First-principles data

## amorphous In-Ga-Zn-O (In:Ga:Zn = 1:4:1), Ga atom (bonded to 4 O; 3.74 Å from the defect) at interstitial H (charge +1; as a hydroxyl; nearest metals In at 2.5 Å, In at 2.7 Å, Ga at 3.0 Å, In at 3.2 Å and In at 3.3 Å)
r²SCAN results
remark: not checked against measurements; a learned potential made the glass; without the cell's charged background, about 0.2 eV higher per unit of positive charge; with the core hole its sign may differ
Ga 1s binding energy shift without final-state effects, relative to the Ga average in the defect-free film: 0.25 eV
initial-state contribution to the Ga 1s binding energy shift, referenced to the same atom with no defect present: 0.04 eV

## free-standing ZrO2 slab (parent phase: polar orthorhombic Pca21, orientation: (111), cation layers: 2), [001] polar axis, 1×2 in-plane cell, O²⁻ excess on the positive side and deficit on the negative side of 1 each per 92 Å² cell, sides defined by the as-cut polarization
r2SCAN+rVV10 results
remark: not checked against measurements; the film left that phase as it relaxed, and what it became depends on the search
mean cation–O bond length for 2-coordinate O on the positively polarized surface: 2.00 Å
average q_Bader of O bound to 2 cations (P+ face): -1.25 e
mean cation–O bond length for 3-coordinate O on the positively polarized surface: 2.14 Å
average q_Bader of O bound to 3 cations (P+ face): -1.33 e
mean cation–O bond length for 4-coordinate O on the positively polarized surface: 2.23 Å
average q_Bader of O bound to 4 cations (P+ face): -1.35 e

## SiO2 on polar 4H-SiC surfaces, Si atom (bonded to 3 C at 1.80 to 1.83 Å; 3.2 Å from the defect's centre; 1.1 Å into the 4H-SiC from the interface at the Si face (0001) of 4H-SiC) at interstitial C (charge +2; 1.4 Å into the amorphous SiO2 from the interface at the Si face (0001) of 4H-SiC) in a stack
HSE results
remark: one small model of the interface; a bond of the stack has broken
net charge on Si from ground-state IAO population analysis: 1.14 e

## cubic gallium monoarsenide, oxygen dopant on an arsenic site (OAs), charge 0, spin 1/2, about C3v symmetry, nucleus: As with 4 Ga at 2.45 to 2.48 Å, 8.33 Å from the atom with the most spin, mean of 6 alike
HSE results
remark: this charge is never the stable one
CQ(⁷⁵As): 12.2 MHz
EFG asymmetry parameter η: 0.23
Voronoi spin population of the atom: 0.002 electrons

## pristine Mo(110), C atom (in C4H10Ga; bonded to 3 H and C; C-C 1.53 Å) of reacted GaEt3 (split into C4H10Ga (on Mo) and C2H5 (on Mo)), adsorption density 0.89 nm⁻²
RPBE ΔSCF on r2SCAN+rVV10 geometries results
remark: its lab check passed, but had no case like this; other products may be lower; a charge-transfer final state, so the main line may lie higher
binding energy of the C 1s photoemission line (zero at the Fermi level, calibrated using one measured line): 284.74 eV

## Ge–Ge bond oxidation in GeH(GeH3)F-GeH3 (a germanium cluster model) by H2O2 in aqueous solution, with 3 extra water molecules treated explicitly, 1 mol L⁻¹ etchant, oxidation via a multistep mechanism
r2SCAN-D4/SMD//B3LYP-D4 results
remark: this method missed its lab check; the change with temperature is unreliable; ωB97M-V's barriers for Ge and SiGe are far above those from measured etch rates
log10(k_Eyring/s⁻¹) per bond at 80 °C with 1 mol/L etchant: -1.4

## wurtzite ZnO with Mg on 66.7% of the cation sites, (0001) film at -3% biaxial strain, one quasi-random Mg32Zn16O48 cell
GGA-PBEsol results
remark: not checked against measurements
basal-plane static dielectric constant at fixed strain: 6.45
clamped static relative permittivity along the c axis: 7.16

## gaseous GaMe2(NEtMe), name: (ethylmethylamido)dimethylgallium
ωB97M-V//ωB97X-D3(BJ) results
VIE: 7.81 eV